DFT results

Formula, Symmetry, Case, Method, Substitution energy [eV]
V3RhAu, I4mm, "Co substituting for Rh, 1 in 5", MACE-MPA-0 (machine-learned potential), 0.55
In2Al2BAs5, R3m, "Ge substituting for In (site 2 of 2), 1 in 8", MACE-MPA-0 (machine-learned potential), 0.46